Computed values

Ag3K4O6 in C2/m was studied in HSE, where its max. abs. magnetic moment per Ag atom (within atomic spheres) equals 0.22 Bohr magnetons and its max. abs. magnetic moment per O atom (within atomic spheres) equals 0.16 Bohr magnetons.

As7Cu9Mn3Pr2 in P-6 was studied in r²SCAN, where its mean Bader effective charge QB of Pr equals 1.61 e, its mean Bader effective charge QB of Mn equals 0.95 e, its mean Bader effective charge QB of Cu equals 0.11 e and its mean Bader effective charge QB of As equals -1.01 e.